Calculated properties

## 4H-SiC, point defect Sc_C, 4H, C(h) site, q = +1, Sc off-site in an interstitial-vacancy-like geometry, no phonon-carrier scattering, n_def = 1e20 cm⁻³, isotropic average
HSE06 (partly with r2SCAN force constants) + T-matrix and Boltzmann transport results
remark: the same calculation in r2SCAN missed its lab check on dopants that give free carriers; from a small supercell, whose images affect the defect strongly
κ_L (300 K, defect mass perturbation only): 297 W/(m K)

## rhombohedral ZnInGaO4 in No. 160, point defect Fe_Zn, orientationally averaged, ordered configuration, 1×10²⁰ cm⁻³ defects in the +1 charge state with 5 unpaired electrons each, without scattering by free carriers
r2SCAN + T-matrix and Boltzmann transport results
remark: this method missed its lab check on dopants that give free carriers; the defect's scattering is probably a little low; leaves out scattering by the defect's spin or reorientation; the real, disordered material conducts heat much less well
lattice thermal conductivity at 300 K with a boundary scattering length of 20 nm: 5.50 W/(m K)
lattice thermal conductivity at 300 K with a boundary scattering length of 100 nm: 9.85 W/(m K)
lattice thermal conductivity at 300 K with a boundary scattering length of 1000 nm: 16.8 W/(m K)